amorphous-phase InGaZnO₄, O atom (bonded to 1 In, 1 Ga and 1 Zn; 2.78 Å from the defect) at interstitial H (charge -1; as a hydroxyl; nearest metals Ga at 2.2 Å, Ga at 2.5 Å, Ga at 2.7 Å, Zn at 2.8 Å and In at 3.0 Å) by HSE06 on r2SCAN geometries (remark: such values missed their lab check; a learned potential made the glass; metals trap two of the electrons, and in HSE06 such forms are almost never as stable as charge +1; includes a lasting rearrangement of the glass; the sign means little, as η is near 1) → quadrupole coupling C_Q of ¹⁷O -4.15 MHz